Computed values

When the gas-phase dissociative ionization e⁻ + AlCl2(OMe) → AlCl(OMe)⁺ + Cl + 2 e⁻ is calculated with PBE0-D3(BJ)//ωB97X-D3(BJ) (remark: not checked against measurements), the thermochemical threshold Eth(0 K) is 12.33 eV. When perovskite-phase SrTiO3 with Hf occupying 4 of the Ti sites in 8 formula units (one quasi-random cell, stress-free, space group Cc, pseudocubic axes a ≤ b ≤ c) is calculated with PBEsol on r2SCAN+rVV10 geometries (remark: not checked against measurements), the a-axis Born effective charge averaged over the Hf atoms is 6.10 e, the average Z*bb(Hf) is 6.09 e, the mean hafnium Born dynamical charge along c is 6.09 e, the a-axis Born effective charge averaged over the O atoms is -2.90 e, the average Z*bb(O) is -2.89 e and the mean oxygen Born dynamical charge along c is -2.89 e. When the etch step HF(g) → F (on 3 Y) + H (on 1 O) (HF splitting its H-F bond, starting over Y and O) on Y2O3 (bixbyite), (111) surface, no adsorbates (1.94 nm² cell) is calculated with r2SCAN+rVV10 (remark: not checked against measurements), the product energy with respect to the separated reactants is -3.07 eV. We ran PBE0-D3(BJ)//ωB97X-D3(BJ) on the gas-phase dissociative ionization e⁻ + IrCp(py) → Ir(py)⁺ + Cp + 2 e⁻ (py: pyridine) (remark: not checked against measurements) and found that its thermochemical threshold Eth(0 K) is 11.57 eV. When a free-standing 2.34 nm thick (110) film of Ta (Im-3m) (10 atomic layers) is calculated with PBEsol + non-self-consistent spin-orbit coupling on rescaled r2SCAN geometries, the Fermi-level DOS per atom is 1.36 states/(eV atom). We ran ωB97X-D3(BJ) on gaseous Mo(O2CH)3 (name: tris(formato)molybdenum) and found that its center–ligand internuclear distance R(Mo–O) is 2.141 Å, its θ_min(O–Mo–O) is 61 deg and its maximum O–Mo–O valence angle is 163 deg. We ran r2SCAN+rVV10 on the reaction Ti(NMe2)4 → C8H23N4Ti* + H* (by C-H scission; Ti(NMe2)4 = tetrakis(dimethylamido)titanium) at a full inhibitor layer of (dimethylamino)trimethylsilane (bound by SiMe3(NMe2) → SiC5H14N* + ½ H2; 1.9 per nm²) on bare Ru(0001) (1.57 nm² cell) (remark: the inhibitors move aside, over an unknown barrier) and found that its QTAIM charge of the reacting Ru atom at the transition state is 0.07 e, its QTAIM charge of the reacting C atom at the transition state is 0.24 e and its QTAIM charge of the reacting H atom at the transition state is -0.07 e. We ran DD-PBE0 on HSE06 geometries on Fe on Ga's site in InGaZnO4 (P2/m) (Ga and Zn ordered in rows, charge 0, spin 5/2, about Cs symmetry, nucleus: O with 1 Ga at 1.88 Å, 1 Fe at 1.92 Å and 1 Zn at 1.99 Å, 1.92 Å from the atom with the most spin, mean of 2 alike) and found that its isotropic part of the ¹⁷O hyperfine tensor is -12.4 MHz, its oxygen-17 anisotropic hyperfine constant b, defined by A∥ = a + 2b is -2.14 MHz, its CQ(¹⁷O) is 4.20 MHz and its N↑ − N↓ in the atom's Voronoi cell is 0.144 electrons. We ran r2SCAN on PBEsol geometries on randomly placed Si atoms on Al sites in cubic aluminum (Fm-3m) (5.8 per 100 lattice sites) and found that its Fermi-level DOS per atom is 0.38 states/(eV atom). When H2O on amorphous Si2N2O with 1.7 NH2/nm², 3.4 OH/nm² and 3.4 NH/nm² (coverage 0.85 per nm², intact) is calculated with RPBE-D3//r2SCAN+rVV10 (remark: not checked against measurements; one small patch, and a learned potential made the glass; the surface is metastable, as it has a lower form), the adsorption energy, defined as E(adsorbate/surface) − E(surface) − E(free adsorbate) is -0.71 eV. We ran RPBE//rev-vdW-DF2 on an adlayer of iPr-amd on Al/Co-terminated CoAl(110) (1.6 nm² cell, iPr-amd: N,N'-diisopropylacetamidinate) (remark: not checked against measurements; a forced packing, past saturation) and found that its adlayer formation energy per adsorbate at 2.5 nm⁻², from CH4(g), NH3(g) and H2(g) is 10.67 eV. We ran DD-RSH-CAM on Cr replacing Si (Cr_Si) in alpha-quartz silica (P3221) (remark: this method missed its lab check on levels) and found that its no-phonon line energy for hole trapping by the defect in charge state -1 is 5.67 eV, its Franck–Condon shift for hole capture at charge -1 is 1.82 eV, its mean phonon energy of the q → q + 1 hole-capture transition with q = -1 is 103 meV, its classical barrier ΔEb for non-radiative hole capture in the -1 charge state is 2.04 eV, its luminescence band maximum for radiative capture of a hole by the defect with charge -1 is 3.85 eV and its luminescence band width at 300 K for capture of a hole by the defect with charge -1 is 1.04 eV. When an O atom (bonded to 2 In and 1 Ga at 1.83 to 2.14 Å) in amorphous phase of In-Ga-Zn-O with 4:1:1 cation stoichiometry (defect-free, quenched sample 2) is calculated with HSE06 on r2SCAN geometries (remark: such values missed their lab check; a learned potential made the glass), the ¹⁷O quadrupolar coupling constant C_Q is 4.90 MHz. We ran ωB97M-V//ωB97X-D3(BJ) on the gas-phase reaction Al(CH3CH(CH3)O)(CH3)2 + Si(OH)3(Si(OH)3) → Al(Si(OH)3)(CH3)2 + Si(OH)3(OCH(CH3)2) (second reactant: a molecular model of an oxygen vacancy, which is an Si-Si bond; surface modeled: silica) (remark: not checked against measurements; another of the model's groups binds in the highest saddle, which may lie too low) and found that its enthalpy of the singlet transition state for step 2 of 2 relative to the separated reactants at 298 K is -39.5 kJ/mol. We ran B2GP-PLYP-D3(BJ)//ωB97X-D3(BJ) on the gas-phase dissociative electron attachment e⁻ + Hf(NMe2)2(OH)2 → Hf(NMe2)2(OH) + OH⁻ (remark: not checked against measurements) and found that its thermochemical threshold Eth(0 K) is 4.00 eV. We ran PBEsol on CaCu2Ge2 (I4/mmm) (r2SCAN structure) and found that its (ρ₀λ)_a, constant mean free path is 14.7 ×10⁻¹⁶ Ω m², its c-axis ρ₀λ figure of merit in the constant-mean-free-path approximation is 9.30 ×10⁻¹⁶ Ω m² and its product of bulk resistivity and electron mean free path ρ0λ (constant λ, conductivity averaged over directions) is 12.3 ×10⁻¹⁶ Ω m². When the gas-phase dissociation WS → W + S is calculated with B2GP-PLYP-D3(BJ)//ωB97X-D3(BJ) (remark: not checked against measurements; includes a large, rough spin-orbit shift; a ground state's spin is unsure; spin-contaminated), the bond strength (BDE, 0 K) is 5.36 eV. When the gas-phase reaction Te(iPr)Cl → TeCl + iPr is calculated with a collision-limit estimate on PBE0-D3(BJ) (remark: not checked against measurements; spin-orbit coupling is treated only roughly), the upper limit of log10 k∞ (k∞ in s⁻¹) at 200 °C is -3.4, the upper limit of log10 k∞ (k∞ in s⁻¹) at 300 °C is 0.4 and the upper limit of log10 k∞ (k∞ in s⁻¹) at 400 °C is 3.1. When Y-doped layered hexagonal Al0.67Sc0.33N (8.33% of cation sites, layers held flat) (clamped to the wurtzite phase's (0001) plane at +3% biaxial strain, one quasi-random Al28Sc16Y4N48 cell) is calculated with PBEsol (remark: the same calculation in HSE06 missed its lab check), the computed VBM–CBM gap (counting any defect levels) is 1.1 eV. We ran r2SCAN-D4//ωB97X-D3(BJ) on the gas-phase electron-impact dissociative ionization e + BiCl3 → BiCl2⁺ + Cl + 2e (remark: not checked against measurements) and found that its thermochemical threshold Eth(0 K) is 11.48 eV. We ran r2SCAN+rVV10 on an S atom (bonded to 2 Si of the surface) of adsorbed atomic S on Cl-covered Si(100)-p(2×1) with all dimers doubly occupied (one Cl per dimer Si) (coverage 0.85 per nm²) (remark: a bond of the surface opens) and found that its length of the S-Si bond to the substrate is 2.13 Å and its height h above the top non-H atom of the adsorbate-free slab is -0.6 Å. When the gas-phase dissociative electron attachment e⁻ + HfCp2Br → HfCp2⁻ + Br is calculated with r2SCAN-D4//ωB97X-D3(BJ) (remark: not checked against measurements), the thermochemical threshold Eth(0 K) is 4.42 eV. When an O atom (bonded to 3 Ga at 1.85 to 1.91 Å) in amorphous Ga-Zn oxide (Ga:Zn = 5:1) (defect-free, quenched sample 2) is calculated with LAK on r2SCAN geometries (remark: such values missed their lab check; a learned potential made the glass), the ¹⁷O quadrupolar coupling constant C_Q is 5.56 MHz. When a free-standing rutile (P42/mnm) SnO2(100) slab with 4 cation layers (bare) is calculated with one-shot HSE06 on r2SCAN+rVV10 orbitals and geometries (remark: not checked against measurements; a one-shot gap may be too wide; the k-mesh can miss a band edge), the electron affinity measured from the bulk EC to the mean of the two surface vacuum levels is 6.33 eV.